First-principles data

Pt₉Ga₂Sn (P3̄m1) was studied in PET-OMat-S (machine-learned potential), where its ΔE_f equals -0.42 eV/atom.

Within r2SCAN, the (0001) facet of TiGe (P6₃/mmc) (t_film = 15.2 Å) is found to have a density of states at the Fermi level of 0.298 states/eV per atom.

Within PBEsol, the (110) surface of C (Fd-3m) (6.3 Å film, hydrogen-capped) is found to have a calculated minimum direct band gap of 2.294 eV. As measured, bulk C (diamond, Fd-3m) has a smallest direct gap of 7.3 eV.

The (010) facet of In₂Ga₂AlP₅ (Cm) (t_film = 4.0 Å) was studied in r2SCAN, where its ionization potential (IP) equals 5.82 eV.

Within PET-MAD-S 1.6 (machine-learned potential), a Zn-for-Al substitution (next to 8 Al and 4 Cu) in Al₂Cu (P2/m) (1 in every 24 substituted) is found to have a substitutional energy of 0.10 eV.

The (100) facet of Ta₂Nb₃WC₆ (C2/m) (t_film = 9.4 Å) was studied in PBE, where its E_vac − E_F equals 4.17 eV.

Within SevenNet-0 (machine-learned potential), the (100) facet of CoFe (Cmmm) (t_film = 7.0 Å) is found to have a surface energy σ of 2.64 J/m2.

Within LDA, a (110) film of InSb (about 9 Å thick, with N for the outermost Sb) is found to have a mean nearest-neighbour distance of 2.354 Å, a vertical distance between the top and bottom atoms of 5.248 Å and a d_NN between a substituted site and the rest of the film of 2.112 Å.